With PET-OMat-S (machine-learned potential), we obtain for TaTl3S4 in #217 a frequency of the lowest Γ-point optical mode (negative values denote imaginary frequencies) of 16.89 1/cm. With PBEsol, we obtain for CsNO3 in R32 a frequency of the lowest Γ-point optical mode (negative values denote imaginary frequencies) of -53.60 1/cm, an average ε∞ of 2.122, an orientationally averaged refractive index in the long-wavelength limit of 1.457 and a birefringence (ne − no) of -0.161. Experimentally, CsNO3 (hexagonal, P31) has a refractive index of 1.55. Calculations on Zn6CuCa2 in #164 with PBEsol yield a frequency of the lowest Γ-point optical mode (negative values denote imaginary frequencies) of 78.33 1/cm, an e-ph resistivity at 300 K (I ∥ ab) of 22.47 μΩ-cm, an e-ph resistivity at 300 K (I ∥ c) of 26.11 μΩ-cm, a λe-ph of 0.627 and an electron mean free path at 300 K of 5.599 nm. With PBEsol, we obtain for Ga2In3As2P3 in #160 a frequency of the lowest Γ-point optical mode (negative values denote imaginary frequencies) of 34.86 1/cm. Calculations on GaAg2LuS4 in #82 with HSE12s yield a frequency of the lowest Γ-point optical mode (negative values denote imaginary frequencies) of 38.09 1/cm. Calculations on Al6Zn2Au in #189 with HISS yield a frequency of the lowest Γ-point optical mode (negative values denote imaginary frequencies) of 82.72 1/cm. Calculations on PbCl2-type stannous chloride with r2SCAN+rVV10 yield a frequency of the lowest Γ-point optical mode (negative values denote imaginary frequencies) of 14.26 1/cm. With MACE-MPA-0 (machine-learned potential), we obtain for Ru3Al in Fm-3m (on the lattice of Fe3Al) a frequency of the lowest Γ-point optical mode (negative values denote imaginary frequencies) of 229.9 1/cm. With PET-OMat-S (machine-learned potential), we obtain for Au2SiSe3 in #9 a frequency of the lowest Γ-point optical mode (negative values denote imaginary frequencies) of 26.72 1/cm. Calculations on MoSeTe in P-3m1 with optB88-vdW yield a frequency of the lowest Γ-point optical mode (negative values denote imaginary frequencies) of 21.58 1/cm. Calculations on CuZnPt2Ba4Sb4 in #44 (-2% strain applied along the [001] axis) with PET-OMat-S (machine-learned potential) yield a frequency of the lowest Γ-point optical mode (negative values denote imaginary frequencies) of 40.85 1/cm. With HSE06+D3, we obtain for copper(I) cyanide in #160 a frequency of the lowest Γ-point optical mode (negative values denote imaginary frequencies) of 193.5 1/cm.